Simulation summary

| Formula | Symmetry | Method | D(E$_{F}$) [per eV per atom] |
|---|---|---|---|
| BaAuGe2 | Cmcm | r2SCAN meta-GGA | 0.40 |
| Zr2Co3Ni4 | Fmmm | r2SCAN meta-GGA | 0.61 |
| Bi3 Ca1 Pd12 | #123 | r2SCAN meta-GGA | 0.30 |
| Ta1 W1 | #12 | r2SCAN meta-GGA | 0.64 |
| Ba1 Sn2 | #194 | r2SCAN meta-GGA | 0.095 |
| CaMg2Zn2In2 | R-3m | r2SCAN meta-GGA | 0.29 |
| Ti4WIr3 | I4/mmm | r2SCAN meta-GGA | 0.49 |
| Ca2AgZn | P4/mmm | r2SCAN meta-GGA | 0.71 |